Simulation summary

Formula; Space group; System; Theory; Remark; Result
NbN; P-6m2; Bi migration by the vacancy mechanism, on N's site, paired with a vacancy of N; RPBE on r2SCAN geometries; "not checked against measurements; an upper bound; activation energies built on it missed their lab check"; "barrier to migration parallel to the (001) plane 3.73 eV; upper bound on the barrier to 3D long-range migration, Em 4.30 eV; energy of the highest solute–vacancy exchange transition state above the lowest-energy solute–vacancy pair 2.94 eV"
Ti2CN; I41/amd; Ga migration by the interstitial mechanism, an ordered alloy; RPBE on r2SCAN geometries; not checked against measurements; "migration energy along [100] 1.36 eV; migration energy for three-dimensional diffusion 2.06 eV; solution energy at the highest saddle point, relative to bulk Ga 9.75 eV"
diffusion of the pair of substitutional Ru and a vacancy on Si sites along the (112)[1-10] symmetric tilt grain boundary in C11b WSi2; -; -; DFT (PBEsol); not checked against measurements; "migration barrier along [1-10] 2.38 eV; migration barrier along [11-1] 2.57 eV; lowest-direction migration energy relative to bulk 1.45 eV; migration barrier in the easiest direction minus the bulk's, plus the segregation energy -1.30 eV"
tantalum nitride; P-62m; Ni diffusing by the vacancy mechanism, on Ta's site, paired with a vacancy of Ta; RPBE on r2SCAN geometries; "not checked against measurements; activation energies built on it missed their lab check"; "migration energy along [001] 2.99 eV; upper-bound migration barrier for diffusion in the (001) plane 3.55 eV; upper bound on the barrier to 3D long-range migration, Em 3.79 eV; energy of the highest solute–vacancy exchange transition state above the lowest-energy solute–vacancy pair 0.96 eV"
rhodium aluminide; Pm-3m; Au diffusing by the vacancy mechanism, on Rh's site, paired with a vacancy of Rh; PBEsol on r2SCAN geometries; "not checked against measurements; an upper bound; activation energies built on it missed their lab check"; "migration energy for three-dimensional diffusion 3.58 eV; energy of the highest solute–vacancy exchange transition state above the lowest-energy solute–vacancy pair 2.50 eV"
intermetallic ScAl; Pm-3m; Sb diffusing by the vacancy mechanism, on Sc's site, paired with a vacancy of Sc; r2SCAN meta-GGA; "not checked against measurements; the whole cell distorts, so it may depend on the cell's size; an upper bound; activation energies built on it missed their lab check"; "migration energy for three-dimensional diffusion 1.50 eV; energy of the highest solute–vacancy exchange transition state above the lowest-energy solute–vacancy pair 1.31 eV"
Mo2C; Pbcn; Rh migration by the vacancy mechanism, on Mo's site, paired with a vacancy of Mo, axes a < c < b; optB86b-vdW on r2SCAN geometries; "not checked against measurements; activation energies built on it missed their lab check"; "migration energy along [001] 2.79 eV; upper-bound migration barrier for diffusion in the (010) plane 2.84 eV; upper bound on the barrier to 3D long-range migration, Em 2.84 eV"
iridium; Fm-3m; Y diffusing by the vacancy mechanism, on Ir's site, paired with a vacancy of Ir; RPBE on r2SCAN geometries; not checked against measurements; "migration energy for three-dimensional diffusion 2.30 eV; energy of the highest solute–vacancy exchange transition state above the lowest-energy solute–vacancy pair 0.81 eV; Eb(solute–vacancy), with Eb > 0 for attraction 0.41 eV"